First-principles data

crystal  case  theory  remark  energy of the heaped or upright form less the flat-lying form [eV]
cluster of 2 W atoms on a MoS2 monolayer  unreacted with the surface  r²SCAN+rVV10  this method missed its lab check; rests on an intact structure that is metastable against reacting with the surface  0.67
a 4-atom Cu cluster on TiN(111), with a full layer of O in the places of the next N, and H on one O in three  unreacted with the surface  PBEsol  the same calculation in r2SCAN+rVV10 missed its lab check; an idealized termination; the flat form isn't level  -1.35
Pd_5 on Ru(0001)-(2×2)-O (0.25 ML, hcp sites)  unreacted with the surface  RPBE  the same calculation in r2SCAN+rVV10 missed its lab check; a larger cell may hold a lower, longer shape; rests on an intact structure that is metastable against reacting with the surface  0.72
cluster of 5 Pt atoms on a WSe2 monolayer  unreacted with the surface  r²SCAN+rVV10  this method missed its lab check; the flat form may be barely stable, or a saddle  -1.40
Ti_4 cluster on low-cristobalite SiO2(101) with 4.9 single silanol groups per square nanometre  unreacted with the surface  r²SCAN+rVV10  this method missed its lab check; may include a change of the surface itself; rests on an intact structure that is metastable against reacting with the surface; the flat form isn't level  -0.40
Ir cluster with 2 atoms on Ir(111)  unreacted with the surface  r²SCAN+rVV10  this method missed its lab check  2.28
Au_6/Si(100)-p(2×2), clean, asymmetric dimers  unreacted with the surface  rev-vdW-DF2  the same calculation in r2SCAN+rVV10 missed its lab check; a larger cell may hold a lower, longer shape; rests on an intact structure that is metastable against reacting with the surface  0.80
a 6-atom Pd cluster on bare WC(0001), ending in W  unreacted with the surface  r²SCAN+rVV10  this method missed its lab check; a larger cell may hold a lower, longer shape  2.02
Rh(111)-supported Mo6 cluster  unreacted with the surface  PBEsol  the same calculation in r2SCAN+rVV10 missed its lab check  0.81
Ir_3/ZnO(10-10) (wurtzite, bare surface)  unreacted with the surface  rev-vdW-DF2  the same calculation in r2SCAN+rVV10 missed its lab check; a much lower form may have been missed; rests on an intact structure that is metastable against reacting with the surface; the flat form isn't level  0.55
Ni cluster of 3 atoms on θ-TaN(0001) with the next N layer fully replaced by NH  unreacted with the surface  PBEsol  the same calculation in r2SCAN+rVV10 missed its lab check; a much lower form may have been missed; rests on an intact structure that is metastable against reacting with the surface; an idealized termination  -1.33
Co(0001)-supported Ni6 cluster  unreacted with the surface  RPBE  the same calculation in r2SCAN+rVV10 missed its lab check  1.03